Computed values

According to r2SCAN ΔSCF on r2SCAN+rVV10 geometries, a surface Hf atom (bonded to 3 O and 3 F, and to O of the adsorbate; 2.7 Å below the adsorbate-free surface's top heavy atom) beside intact adsorbed H2O on amorphous HfO₂ with a surface fluorine density of 6.7 nm⁻² (coverage 0.84 per nm²) (remark: its lab check passed, but had no case like this; one small patch, and a learned potential made the glass; the surface is metastable, as it has a lower form; a bond of the surface opens; less sure for a transition metal in a compound) has a Hf 4f7/2 core-level shift with respect to the substrate line of 0.72 eV, a Hf 4f7/2 initial-state shift vs. the substrate line of 0.46 eV and a Hf 4f7/2 core-level shift from the substrate line (final-state part only) of 0.26 eV.
At the LDA on r2SCAN+rVV10 geometries level, a substrate-free film of 6 cation layers cut parallel to (0001) from a wurtzite-type ZnO crystal (P63mc) (2×2 cell, with 2 × (OH⁻ added on the positive face and H⁺ added on the negative face) per 36 Å² cell) (remark: not checked against measurements; sensitive to the arrangement of H) shows a vacuum level on the side the polarization points toward minus that on the opposite side of -0.48 eV.
At the rev-vdW-DF2 on r2SCAN+rVV10 geometries level, a single S atom with free-standing divacancy-containing graphene (remark: barely checked against measurements) shows a deepest-site energy with respect to the adsorbed atom on the undefected layer of -4.86 eV.
According to PBEsol on r2SCAN geometries, solute Fe atoms in N1 Ta1 (P6̄m2) (rich limits set by the pure elements or spontaneous vacancies, ignoring other compounds) (remark: not checked against measurements; this route is in doubt) has an activation energy for interstitial diffusion at equilibrium under Ta-rich conditions, referenced to the most stable site of 8.01 eV and an activation energy for interstitial diffusion at equilibrium under N-rich conditions, referenced to the most stable site of 10.68 eV.
According to a collision-limit estimate on ωB97M(2)//PBE0-D3(BJ), the gas-phase reaction [Sr(OMe)2]2 → 2 Sr(OMe)2 (remark: not checked against measurements) has a log10(k∞,max/s⁻¹) at 300 °C of -2.4 and a log10(k∞,max/s⁻¹) at 400 °C of 0.9.
According to r2SCAN, an O atom (bonded to 1 Ga and 2 Zn; 2.51 Å from the defect) at an O vacancy holding two H (charge 0; as two H on metals; the missing O was bonded to 2 Ga and 1 Zn; nearest metals Ga at 1.8 Å, Ga at 1.9 Å, Zn at 2.5 Å, Ga at 2.6 Å and Zn at 3.2 Å) in amorphous indium gallium zinc oxide with an atomic ratio of In:Ga:Zn = 1:3:6 (remark: not checked against measurements; a learned potential made the glass; with the core hole its sign may differ) has an O 1s binding energy shift without final-state effects, relative to the O average in the defect-free film of -0.27 eV and an initial-state chemical shift of the O 1s XPS binding energy from the same atom's defect-free value of 0.22 eV.
At the ωB97X-D3(BJ) level, the gas-phase ligand exchange NbCp(CO)4 + AlCl3 → NbCl(CO)4 + AlCpCl2 shows a ΔS_TS (298 K, 1 bar, singlet, step 1 of 2, vs. separated reactants) of -192.6 J/(mol K) and a ΔZPE‡ relative to separated reactants (singlet path, step 1 of 2) of 0.6 kJ mol⁻¹.
At the r2SCAN level, an O atom (bonded to 2 Ga and 1 Zn; 2.76 Å from the defect) (the lower in shift of 2 such) at an O vacancy holding one H (charge -1; as H on metal; the missing O was bonded to 2 Ga and 1 Zn; nearest metals Zn at 1.8 Å, Ga at 1.8 Å, Ga at 2.4 Å, Ga at 3.0 Å and Ga at 3.2 Å) in amorphous Ga-Zn oxide (Ga:Zn = 2:1) (remark: not checked against measurements; a learned potential made the glass; it may ionize in a larger cell; metals trap two of the electrons; without the cell's charged background, about 0.2 eV higher per unit of positive charge; with the core hole its sign may differ) shows an O 1s binding energy shift without final-state effects, relative to the O average in the defect-free film of -0.31 eV and an initial-state chemical shift of the O 1s XPS binding energy from the same atom's defect-free value of -0.18 eV.
According to CCSD(T)//ωB97X-D3(BJ), the vapor-phase elimination of atomic F from Mo(SiH₃)F₅ to give Mo(SiH₃)F₄ (remark: not checked against measurements; some of this molecule's thresholds have a large triples correction) has a bond dissociation energy at 0 K of 3.51 eV.
According to LAK on r2SCAN geometries, an O atom (neighbours In at 2.09 Å (which has 5 O), In at 2.10 Å (5 O), In at 2.13 Å (5 O), In at 2.26 Å (5 O); 2.72 Å from the defect) at an O vacancy (charge 0; the missing O was bonded to 3 In and 2 Zn; nearest metals In at 1.5 Å, In at 2.3 Å, In at 2.4 Å, Zn at 2.4 Å and Zn at 2.5 Å) in amorphous indium gallium zinc oxide with an atomic ratio of In:Ga:Zn = 4:1:1 (remark: such values missed their lab check; a learned potential made the glass) has a ¹⁷O quadrupole coupling C_Q (eQV_zz/h) of 2.67 MHz and an electric-field-gradient (EFG) asymmetry η of 0.17.
At the PBEsol ΔSCF on r2SCAN+rVV10 geometries level, a surface O atom (bonded to H and Ga, and to Ga of the adsorbate; 0.3 Å below the adsorbate-free surface's top heavy atom) beside the adsorbed product of the step O-GaMe2* + H2O → O-GaMe(OH)* + CH4 (earlier: GaMe3 binds at O-H and loses Me as CH4) on (010) β-Ga₂O₃ hydroxylated to 5.8 bridging and 5.8 terminal OH/nm² (coverage 0.73 per nm²) (remark: its lab check passed, but had no case like this; the product may have lower forms) shows an E_B(O 1s) (adsorbate-free surface E_vac = 0, calibrated to one experimental line) of 537.79 eV and an O 1s core-level shift with respect to the substrate line of 2.02 eV.
At the optB88-vdW//rev-vdW-DF2 level, the reaction COH* → OH* + C* on Al-terminated D023-ZrAl3(110) (remark: the same calculation in rev-vdW-DF2 missed its lab check; the top lies below the separated reactants or products) shows a barrier height from the adsorbed reactant to the transition state of -0.07 eV.
At the optB86b-vdW level, a bilayer of GaSe-type GaInSe2 (Se-In-Ga-Se from the bottom) on SnSe2 in AbC AbbA stacking (sites lettered from the bottom, anions in capitals, strained to a common lattice) (remark: not checked against measurements) shows a Δφ (electrostatic potential in vacuum, above minus below) of 313.5 mV, an ω_shear (rigid layers) of 15.3 cm^-1 and a layer-breathing mode (LBM) frequency for rigid layers of 24.7 cm^-1.
According to r2SCAN+rVV10, a t-Hf₀.₅Zr₀.₅O₂ (110) slab in vacuum (P42/nmc, 6 cation layers) (indexed on a 3.6 × 3.6 × 5.2 Å cell, Hf and Zr in alternate planes, with 1 × (O replaced by 2 Cl) on each face per 26 Å² cell) (remark: not checked against measurements; the film left that phase as it relaxed, and what it became depends on the search) has a surface excess energy per unit area, averaged over the top and bottom surfaces and referenced to the crystal and free HCl and H₂O at 0 K of 0.934 J/m^2, a relative energy ΔE with the bulk m-phase (P21/c) and isolated HCl and H₂O at 0 K as reference states of 349.6 meV per cation and an absolute vacuum-level difference between the two surfaces of 0.11 eV.
At the ωB97X-D3(BJ) level, the product complex of the gas-phase ligand exchange VOCl3 + AlH(CH3)2 → VH(O)Cl2 + Al(CH3)2Cl (singlet) shows a separation of the aluminum and chlorine atoms between which the reaction forms a bond of 2.32 Å and an Al-Cl MBO (bond formed on reaction) of 0.54.
At the r2SCAN-D4//ωB97X-D3(BJ) level, the entrance complex for the MoOCl₂ + SiCl₄ abstraction channel of the gas-phase MoOCl₃ + SiCl₃ reaction (triplet) (remark: not checked against measurements) shows a ΔH(298 K) relative to separated reactants of -46.9 kJ mol⁻¹.
At the r2SCAN+rVV10 level, a free-standing (100) slab of polar orthorhombic (Pca21) HfO₂ with 6 cation layers (polar axis c, 1×2 cell, bare, doped with 1 Al for Hf and 1 F for O per 51 Å² cell, dopants in the middle layers) (remark: not checked against measurements; the doped film is only metastable; the k-mesh can miss a band edge) shows a higher of the two faces' vacuum levels minus the valence band edge energy of 7.68 eV, an ionisation potential referenced to the lower of the two faces' vacuum levels of 7.51 eV, an electron affinity E_ea of the termination with the higher vacuum energy of 3.43 eV, a depth of the conduction band minimum below the lower of the two surface vacuum levels of 3.27 eV and a calculated band-gap energy (counting any surface states) of 4.25 eV.
According to LAK on r2SCAN geometries, an O atom (bonded to 1 In and 2 Ga; 2.52 Å from the defect) at an O vacancy holding one H (charge -1; as H on metal; the missing O was bonded to 2 In and 1 Ga; nearest metals In at 1.9 Å, In at 1.9 Å, Ga at 1.9 Å, In at 3.3 Å and Ga at 3.5 Å) in amorphous In-Ga oxide (In:Ga = 1:2) (remark: such values missed their lab check; a learned potential made the glass; metals trap two of the electrons, and in HSE06 such forms are almost never as stable as charge +1) has a ¹⁷O quadrupole coupling C_Q (eQV_zz/h) of 5.81 MHz.
At the binary-encounter-Bethe (BEB) theory on Hartree-Fock orbitals with an ωB97M-V threshold level, gaseous SiCpF2 (name: (cyclopentadienyl)difluorosilicon) (remark: this method missed its lab check) shows a peak electron-impact total ionization cross section (TICS) of 14.7 Å².
At the rev-vdW-DF2 level, the band of the wag of NH2 bonded to Hf and Si (mixed with the twist of NH2 bonded to Hf and Si; the higher in wavenumber of 2 such; one mode per cell) at the reacting site before the step N-HfCl2(NH2)* + NH3 → N-HfCl(NH2)2* + HCl (earlier: HfCl4 binds at N-H and loses Cl as HCl, then NH3 replaces the grafted group's Cl with NH2, releasing HCl) on β-Si₃N₄(0001) with surface densities of 6.0 nm⁻² for NH₂ and 6.0 nm⁻² for NH (1.5 nm² cell) (remark: not checked against measurements) shows an IR intensity per cell with the field normal to the surface of 16 km/mol.
According to r2SCAN molecular dynamics, one impact of a neutral 50 eV Ar atom on clean Si(100) (p(2×2), buckled dimers) (incident at 55° from the normal, on a line that passes 1.52 Å from Si 0.7 Å below the top and 1.34 Å from Si 1.4 Å below the top, slab at 0 K, depths below the host's highest atom, negative above it) (remark: one trajectory, not a mean) has an increase in potential energy at t = 26 fs of 0.77 eV, an increase in potential energy at t = 30.2 fs of 2.37 eV, an increase in potential energy at t = 48.4 fs of 14.34 eV, an increase in potential energy at t = 51.8 fs of 22.29 eV, an increase in potential energy at t = 98.7 fs of 15.62 eV and an increase in potential energy at t = 179.8 fs of 19.92 eV.
At the RPBE on r2SCAN geometries level, Pd migration by the vacancy mechanism in Ta2C (P-3m1) (on Ta's site, paired with a vacancy of Ta) (remark: not checked against measurements; activation energies built on it missed their lab check) shows a migration energy in the (001) plane of 3.15 eV, an upper bound on the barrier to 3D long-range migration, E_m of 4.65 eV and an E_saddle,max (solute hops) − E_min (solute–vacancy pair) of 2.38 eV.
At the HSE06 level, V_O near the interfaces of SiO₂ on polar-terminated Al₀.₂₅Ga₀.₇₅N (1.4 Å into the amorphous SiO2 from interface 1, the metal face, (0001), of Al0.25Ga0.75N against SiO2, at a site bonded to 1 Ga + 2 Si, Fermi level at the VBM of Al0.25Ga0.75N, against O2 molecules) (remark: one site in one model; includes a wider rearrangement of the stack; not converged with the cell's size; not checked against measurements) shows a formation energy of the defect with charge q = +2 of -0.77 eV and a formation energy of the defect with charge q = 0 of 4.87 eV.
At the r2SCAN level, the recoil ejection of GeCl from the surface of Si₀.₅Ge₀.₅(100)-(2 × 1) with singly H-capped dimer atoms and 4.9 × 10¹⁴ cm⁻² of H replaced by Cl (kick along the outward normal to the group GeCl as a whole, which has 2 Ge-Si and 1 Ge-Ge bonds to the surface and whose Ge lies 2.10 Å below the highest atom, 1.22 nm² cell at 0 K) (remark: Bader's method divides the host's own bonds unreliably) shows a Bader partial charge on the recoil germanium atom before it is kicked of 0.29 e, a mean partial charge from Bader analysis on the germanium attached to it before momentum transfer of -0.11 e and a mean partial charge from Bader analysis on the silicon attached to it before momentum transfer of 0.40 e.
At the PBEsol on HSE06 geometries level, Mg on Al's site next to N on O's site in alpha-Al2O3 (R-3c) (charge +3, spin 1/2, about C1 symmetry, nucleus: O with 1 N at 1.34 Å and 2 Al at 1.90 to 2.10 Å, 1.34 Å from the atom with the most spin) shows a ¹⁷O Fermi contact term of -7.06 MHz, an A_dip(¹⁷O) (A∥ = A_iso + 2A_dip) of -30.4 MHz, a nuclear quadrupole coupling constant of ¹⁷O of -11.6 MHz and an atomic spin population (Voronoi partitioning) of 0.172 electrons.
According to PBEsol, randomly placed Ag atoms on Mo sites in Mo (Im-3m) (3.0 per 100 lattice sites) has a minimum interatomic distance r_min for Ag-Ag pairs of 2.70 Å, a smallest separation between any silver atom and its nearest molybdenum neighbour of 2.72 Å and a minimum interatomic distance r_min for Mo-Mo pairs of 2.60 Å.
According to harmonic transition-state theory on optB88-vdW//rev-vdW-DF2, the reaction Hf(MeCp)* → Hf* + (MeCp)* on Si-terminated HfSi(210) (axes b < c < a) (remark: the same calculation in rev-vdW-DF2 missed its lab check on barriers; a much lower path may exist) has a log10(k_f/s⁻¹) at 200 °C of -7.4, a log10(k_f/s⁻¹) at 300 °C of -3.9, a log10(k_f/s⁻¹) at 400 °C of -1.4 and a log10 of the reverse rate constant in s⁻¹ at 300 °C, per site at unit coverages of 9.4.
At the HSE06 level, Mo on the In site in Al3 As4 In1 (P4̄3m) (an ordered alloy) shows a closest molybdenum–arsenic distance, charge state +1 of 2.48 Å, an off-center displacement of Mo (charge state +1) of 0.02 Å, a closest molybdenum–arsenic distance, charge state 0 of 2.52 Å and an off-center displacement of Mo (charge state 0) of 0.09 Å.
At the r2SCAN on r2SCAN+rVV10 geometries level, an Al atom (bonded to 4 Cl) of intact adsorbed Al2Cl6 on bare Cu(111) (coverage 1.14 per nm²) (remark: partly dissociated, with a bond stretched by over 18%; at best metastable, as a reacted form is lower) shows a Bader charge on Al in the ground state of 2.38 e, a net Bader charge of the core-ionized aluminum atom, core-hole charge included of 2.40 e and a gain in QTAIM electron population of the adsorbate due to the core hole (exaggerates the charge transfer) of 0.63.
According to r2SCAN with semicore states, an O atom (bonded to 2 In and 1 Ga at 1.93 to 2.07 Å) in amorphous In-Ga oxide (In:Ga = 3:1) (defect-free, quenched sample 5) (remark: such values missed their lab check; a learned potential made the glass) has a ¹⁷O quadrupole coupling C_Q (eQV_zz/h) of 3.65 MHz.
According to CCSD(T)//ωB97X-D3(BJ), the gas-phase dissociative ionization e⁻ + BMe2Ph → BMe2 + Ph⁺ + 2 e⁻ (remark: not checked against measurements) has a thermodynamic threshold (T = 0 K) of 13.24 eV.
At the HSE06 on r2SCAN+rVV10 geometries level, antimony-doped 2H-MoSe₂ (P63/mmc) at a doping concentration of 2.0×10²¹ cm⁻³ (6.25% of Se sites) (bulk layered crystal, periodic array of neutral dopants, at the undoped r2SCAN+rVV10 lattice, no spin-orbit coupling) (remark: this method missed its lab check) shows a Drude optical mass parallel to c for the rigid valence bands of the undoped host with the same number of holes of 1.57 mₑ and a m_opt,⊥c of the pristine host under rigid-band hole doping to the same carrier concentration of 0.816 mₑ.